Calculated properties

At the DFT-HSE06 level, MnPtSe2S2 in P2/m (remark: not the ground state; doubtful: it includes the strain energy of another functional's geometry) shows an energy of mixing from MnPtSe4 and MnPtS4 in the P2/m structure of 8.939 meV/atom.